crystal & symmetry & system & theory & remark & result \\
\hline
CoNiZnGa intermetallic & I-4m2, tetragonal & - & GGA-PBEsol & - & density ρ 9.136 g/cm^3; average nearest-neighbor distance 2.462 Å; a-axis lattice constant 4.024 Å; c 5.674 Å; average distance from the Ga site to its 12 nearest neighbors 2.588 Å \\
iron boride FeB$_2$ & Pmmn, orthorhombic & - & r²SCAN+SOC & - & electronic density of states near the Fermi level (within about 0.4 eV) 0.322 states/eV per atom \\
Cu$_2$CdSnSe$_2$S$_2$ & Fmm2, orthorhombic & - & HSE & - & cell volume per atom 23.1 Å³/atom \\
manganese palladium platinum oxide MnPd$_2$PtO$_6$ & Cmmm, orthorhombic & +1.5% biaxial strain in the (001) plane & HSE & - & electronic density of states near the Fermi level (within about 0.2 eV) 0.024 states/eV per atom; spin polarization near E$_F$ 6.85 %; maximum spin magnetic moment on a single atom 4.461 μ_B; energy relative to the unstrained structure 6.442 meV atom⁻¹; mean in-plane stress σ$_∥$ (positive = tensile) 6.117 GPa \\
Mn$_2$GeSiAs$_4$ & I-4, tetragonal & - & r²SCAN & not the ground state & cell volume per atom 23.3 Å³/atom \\
MgCuSi & P4/nmm & - & r²SCAN & - & bulk modulus B 91 GPa \\
Sr$_2$Ca intermetallic & I4/mmm, tetragonal & - & GGA-PBEsol & - & a-axis lattice constant 4.103 Å; c 17.09 Å; density ρ 2.486 g/cm^3; average nearest-neighbor distance 4.002 Å \\
Pd2In2Sn & P-3m1 & - & PET-MAD-S 1.6 (machine-learned potential) & without LO-TO splitting & maximum zone-center phonon frequency (no LO-TO splitting) 161 cm⁻¹ \\
Rh$_2$Bi$_2$SeS & P2$_1$, monoclinic & - & HSE & - & cell volume per atom 20.1 Å³/atom \\
Y$_2$SeOF$_2$ & P4mm, tetragonal & - & r²SCAN & - & maximum zone-centre phonon frequency ω$_{max}$ of the modelled cell 555.2 cm⁻¹ \\
Be$_3$Zn$_3$SeTe$_5$ & P3m1, trigonal & - & GGA-PBEsol & without LO-TO splitting & maximum zone-center phonon frequency (no LO-TO splitting) 511 cm⁻¹ \\
tantalum niobium indium carbide TaNbInC & P-3m1, trigonal & - & rev-vdW-DF2 & - & cell volume per atom 15.7 Å³/atom \\
CuPt-ordered GaAlAs$_2$ & R3m, rhombohedral & - & revM06 & - & calculated E$_{gap}$ 3.18 eV \\
Zr3N4 & R-3m & -0.8% biaxial strain in the (0001) plane & PET-OMAD-S (machine-learned potential) & - & energy relative to the unstrained structure 2.379 meV atom⁻¹; mean in-plane stress σ$_∥$ (positive = tensile) -3.998 GPa \\
Cs$_2$WOCl$_5$ & I4mm, tetragonal & - & BLYP & doubtful: it includes the strain energy of another functional's geometry & E$_f$ -1.84 eV/atom \\
BeCd$_3$TeSe$_3$ & R3m, rhombohedral & - & HSE & - & maximum zone-centre phonon frequency ω$_{max}$ of the modelled cell 416.8 cm⁻¹; E$_{mix}$ (ref. BeCd$_3$Se$_4$ and BeCd$_3$Te$_4$, both P-43m) 13.81 meV atom⁻¹ \\